Simulation summary

Compound	Space group	Functional	Bandwidth of hyperbolic dispersion [eV]	Interband ε<sub>2</sub> averaged over 800–2500 nm
Mg<sub>2</sub>IrAl<sub>3</sub>	R-3m	r2SCAN meta-GGA	0.00	32
Ca<sub>2</sub>Rh<sub>3</sub>Sb	R-3m	r2SCAN meta-GGA	0.00	41
YMg<sub>4</sub>Pd	Pmma	r2SCAN meta-GGA	0.00	43
LaMg<sub>3</sub>Cu	P2<sub>1</sub>/m	r2SCAN meta-GGA	0.00	54
Mg<sub>3</sub>WRh<sub>4</sub>	P4/mmm	r2SCAN meta-GGA	0.00	37
BaPdAl<sub>3</sub>	Cmcm	r2SCAN meta-GGA	0.00	43
Ba<sub>2</sub>MgPd<sub>4</sub>Ge<sub>3</sub>	P-4m2	r2SCAN meta-GGA	0.00	32
CaGa2Bi	P4/mmm	r2SCAN meta-GGA	0.00	59